| compound | system | method | result |
|---|---|---|---|
| transition state 2 of the TaO(OH)2-OTaO(OH)2 + HF2⁻ reaction in aqueous solution (Ta–O scission, cluster model of Ta2O5) | 3 further explicit waters, etchant at 1 mol/L, a path on which the metal first binds the new group; at this point: H transfer | ωB97M-V/SMD//B3LYP-D4 | Ta–O(leaving group) Wiberg bond index 0.65; intrinsic atomic orbital partial charge on the central tantalum atom 2.02 e; intrinsic atomic orbital (IAO) charge of the departing oxygen -0.85 e |
| third transition state in the aqueous cleavage of the Ta-O bond of TaO(OH)2-OTaO(OH)2 (a cluster model of Ta2O5) by acetic acid | 3 further explicit waters, etchant at 1 mol/L, a path on which the metal first binds the new group; at this point: H transfer | ωB97M-V/SMD//B3LYP-D4 | Ta–O(leaving group) Wiberg bond index 0.28; intrinsic atomic orbital partial charge on the central tantalum atom 1.99 e; intrinsic atomic orbital (IAO) charge of the departing oxygen -0.74 e |
| first transition state for cleavage of the Ta–O bond in the Ta2O5 cluster model TaO(OH)2-OTaO(OH)2 by HF2⁻ in aqueous solution | no further explicit waters, etchant at 1 mol/L, a path on which the metal first binds the new group; at this point: Ta-F forms and H transfer | ωB97M-V/SMD//B3LYP-D4 | Ta–O(leaving group) Wiberg bond index 0.86; intrinsic atomic orbital partial charge on the central tantalum atom 1.99 e; intrinsic atomic orbital (IAO) charge of the departing oxygen -0.83 e; Wiberg bond index (WBI) for the incipient Ta–F bond 0.04 |